Simulation summary

| compound | space group | case | method | result | measured |
|---|---|---|---|---|---|
| Ga$_{2}$S$_{3}$ (gallium(III) sulfide) | Imm2, no. 44 | P = 6 GPa | LDA | lowest optical phonon at the zone centre (negative if imaginary) 83.30 cm⁻¹; mean electronic relative permittivity 7.278; long-wavelength refractive index (mean over directions) 2.698 | Ga2S3 (γ, F-43m) at ambient pressure: electronic permittivity 5.8 (298 K, infrared reflectivity) |
| L10 NiCu | P4/mmm | +4.5% biaxial strain in the (100) plane | PET-OMAD-S (machine-learned potential) | lowest optical phonon at the zone centre (negative if imaginary) 162.6 cm⁻¹ | - |
| Bi$_{2}$Te$_{2}$Se | R$\bar{3}$m, no. 166 | biaxially strained by -3% in the (0001) plane | GFN1-xTB (tight binding) | lowest optical phonon at the zone centre (negative if imaginary) 40.53 cm⁻¹ | - |
| NaCuS | P4/nmm | - | r²SCAN | lowest optical phonon at the zone centre (negative if imaginary) 83.03 cm⁻¹ | - |
| Bi$_{6}$Te$_{5}$Se | P3m1, no. 156 | - | PET-OMAD-S+D3(BJ) (machine-learned potential) | lowest optical phonon at the zone centre (negative if imaginary) 24.06 cm⁻¹ | - |
| Mg$_{2}$SnSiN$_{4}$ | I$\bar{4}$, no. 82 | +1.5% axial strain in the [100] direction | PET-OMat-S+D3(BJ) (machine-learned potential) | lowest optical phonon at the zone centre (negative if imaginary) 223.0 cm⁻¹ | - |
| AuInSeTe | R3m, no. 160 | - | SevenNet-0 (machine-learned potential) | lowest optical phonon at the zone centre (negative if imaginary) 18.44 cm⁻¹ | - |
| NiAs2 | C2/c | - | PET-OMAD-S (machine-learned potential) | lowest optical phonon at the zone centre (negative if imaginary) 21.87 cm⁻¹ | - |
| Sr2NCl | R-3m | - | CHGNet 0.3.0+D3(BJ) (machine-learned potential) | lowest optical phonon at the zone centre (negative if imaginary) 72.76 cm⁻¹ | - |
| NiZnSe$_{2}$ | R$\bar{3}$m, no. 166 | biaxially strained by -0.8% in the (0001) plane | PET-OMat-S (machine-learned potential) | lowest optical phonon at the zone centre (negative if imaginary) 66.22 cm⁻¹ | - |
| Si$_{2}$N$_{2}$O (disilicon dinitride oxide) | Cmc2$_{1}$, no. 36 | biaxially strained by -3% in the (010) plane, cell otherwise fixed | PET-OMat-S (machine-learned potential) | lowest optical phonon at the zone centre (negative if imaginary) 245.3 cm⁻¹ | - |
| HgZn2SeTe2 | P3m1 | +4.5% biaxial strain in the (10-10) plane | PET-OMAD-S (machine-learned potential) | lowest optical phonon at the zone centre (negative if imaginary) 28.68 cm⁻¹ | - |
| wurtzite copper(I) chloride | - | - | PBEsol | lowest optical phonon at the zone centre (negative if imaginary) 36.63 cm⁻¹ | - |
| ordered InTe$_{0.5}$Se$_{0.5}$ | - | 2D sheet, strained -2% along both in-plane axes | PBE | lowest optical phonon at the zone centre (negative if imaginary) 35.93 cm⁻¹ | - |
| KCaF3 | Pm-3m | - | PBE | lowest optical phonon at the zone centre (negative if imaginary) -36.48 cm⁻¹; mean electronic relative permittivity 2.023; long-wavelength refractive index (mean over directions) 1.422; birefringence (extraordinary less ordinary index) 0.000 | KCaF3 (Pnma): refractive index 1.388 (at 589 nm) |
| 1T-hafnium diselenide | - | -0.5% axial strain in the [11$\bar{2}$0] direction | PBE+D3(BJ) | lowest optical phonon at the zone centre (negative if imaginary) 99.06 cm⁻¹ | - |